{"compound": "sigma-Ta2Al", "space_group": "P42/mnm", "system": "-0.5% uniaxial strain along [110]", "method": "DFT-PBEsol", "mean transverse strain ε_trans [%]": 0.133}